{"formula": "Co4FeHf5", "sg": "P4/mmm", "xc": "r2SCAN", "magnetisation [T]": 0.30, "spin polarisation at Fermi level [%]": 62}
{"formula": "Co5Hf4Sc", "sg": "P4/mmm", "xc": "r2SCAN", "magnetisation [T]": 0.30, "spin polarisation at Fermi level [%]": 64}
{"formula": "Pd3FeSc4", "sg": "P4/mmm", "xc": "r2SCAN", "magnetisation [T]": 0.10, "spin polarisation at Fermi level [%]": -21}
{"formula": "NpLa3K4S8", "sg": "R-3m", "xc": "r2SCAN+rVV10", "magnetisation [T]": 0.10}
{"formula": "RbNpP2O8", "sg": "C2/m", "xc": "r2SCAN+U", "magnetisation [T]": 0.11}
{"formula": "Cr3CAs", "sg": "Cmcm", "xc": "r2SCAN", "magnetisation [T]": 0.55, "spin polarisation at Fermi level [%]": 79}
{"formula": "VTl2LiCl5", "sg": "Cmc21", "xc": "r2SCAN+U+rVV10", "magnetisation [T]": 0.16}
{"formula": "Ti2VNi9", "sg": "P4/mmm", "xc": "r2SCAN", "magnetisation [T]": 0.11, "spin polarisation at Fermi level [%]": 83}